a-SiO₂ (4.1 OH/nm²), band of the Si-O stretch of OH bonded to Si (the lower in wavenumber of 2 such; one mode per cell) at the reacting site before the step O-H* + O-SiCl3* → (O)2SiCl2* + HCl (earlier: SiCl4 binds at O-H and loses Cl as HCl), lateral cell size 1.5 nm² by PBEsol (remark: one small patch, and a learned potential made the glass) → mean length of the stretching bonds 1.642 Å
β-Si₃N₄(101̄0) functionalized with NH₂ at 4.5/nm² and NH at 4.5/nm², band of the N-H stretch of hydrogen-bonded NH bonded to Hf and Si (one mode per cell) at the reacting site after the step N-H* + HfCl4 → N-HfCl3* + HCl, lateral cell size 1.3 nm² by r²SCAN+rVV10 (remark: the product may have lower forms) → mean length of the stretching bonds 1.021 Å, Cartesian force constant between the bond's two atoms (along the bond) 38.3 eV/Å², hydrogen-bond length from H to N 2.11 Å
clean Si(001)-2×1, band of the Ge-H stretch of GeH3 bonded to Si (the lower in wavenumber of 2 such; one mode per cell) at the reacting site after the step GeH4(g) → GeH3* + H* (at the two atoms of one dimer (bare Si and bare Sn)), 2.4 nm² cell by PBEsol (remark: the product may have lower forms) → mean length of the stretching bonds 1.543 Å
a-InGaZnO₄ (6.9 OH/nm²), band of the C-C stretch of CH3 bonded to C (mixed with the rock of CH3 bonded to C; antisymmetric N-C stretch of CH2 bonded to C and N; the higher in wavenumber of 2 such; one mode per cell) at the reacting site before the step O-H* + O-SiH2(NEt2)* → (O)2SiH2* + HNEt2 (earlier: SiH2(NEt2)2 binds at O-H and loses NEt2 as HNEt2), lateral cell size 1.2 nm² by r²SCAN+rVV10 (remark: one small patch, and a learned potential made the glass) → mean length of the stretching bonds 1.521 Å, Cartesian force constant between the bond's two atoms (along the bond) 18.3 eV/Å², share of the named motion in the band 48 %